Computed values

| formula | symmetry | case | functional | remark | result |
|---|---|---|---|---|---|
| TaPd2Cu | P4/mmm | (110) surface, 10.0 Å film | sX-LDA | - | calculated band gap 0.00 eV |
| AgCu2Al2 | P4/mbm, no. 127 | - | EAM (force field) | without LO-TO splitting | highest zone-center phonon 319 cm-1 |
| Ca6RuO8 | I4/mmm, no. 139 | neutral vacant O site (Va(O)) (5-fold site), simulation box of 30 atoms | DFT (PBEsol) | doubtful: the average over energy may be far from the value at the Fermi level itself, and can even change the other way | density of states within about 0.4 eV of the Fermi level 0.249 states/eV per atom; spin polarisation near the Fermi level -91.59 % |
| K2CuCoH6 | P-3m1, no. 164 | (11-20) slab, 8.3 Å thick film | DFT (r2SCAN) | - | ionization potential 3.17 eV |
| Ba6Ga2O | P2_1/c, no. 14 | - | r2SCAN+SOC | - | density of states within about 0.4 eV of the Fermi level 0.875 states/eV per atom |
| BiMnSe3 | P21/m | (100) surface, 12.0 Å film | DFT (LDA) | - | density of states within about 0.2 eV of the Fermi level 0.463 states/eV per atom; spin polarisation near the Fermi level 8.33 %; largest spin moment on one atom 3.957 μB |
| SrPdCuGe2 | I-4m2, no. 119 | - | PET-OMAD-S (machine-learned potential) | without LO-TO splitting | highest zone-center phonon 214 cm-1 |
| RhCu4Al5 | P4/m, no. 83 | - | DFT (PBEsol) | - | density of states within about 0.2 eV of the Fermi level 0.241 states/eV per atom; shear modulus (Hill average) 56.09 GPa; Young's modulus (Hill average) 149.4 GPa; elastic constant C11 229.2 GPa; elastic constant C12 77.76 GPa; elastic constant C13 136.3 GPa |
| NaSrLaF6 | P3, no. 143 | neutral vacant F site (Va(F)) (next to 8 F, 2 La, 1 Na and 1 Sr), 27-atom supercell, referenced to the pure elements | SevenNet-0 (machine-learned potential) | - | formation energy 5.78 eV |
| YRu2Zn2C | P4/mmm | neutral Zn interstitial, 24-atom cell | DFT (r2SCAN) | - | density of states within about 0.4 eV of the Fermi level 0.373 states/eV per atom |
| D019 Ti3Sn | P63/mmc | Al substituting for Sn, 1 in 6 | DFT (LDA) | - | density of states within about 0.4 eV of the Fermi level 1.218 states/eV per atom |
| Cs2TlTiCl6 | R-3, no. 148 | neutral Tl interstitial (Tl(i)), simulation box of 30 atoms | r2SCAN+rVV10 | - | net spin moment of the cell 4 μB; largest spin moment on one atom 1.321 μB |